Calculated properties

Crystal  Symmetry  System  Functional  Longest W bond length in the first coordination shell [Å]  out-of-plane strain ε_⊥ for the (100) orientation [%]
WIr5  No. 38  biaxially strained by -2.4% in the (100) plane  r2SCAN  2.730  1.675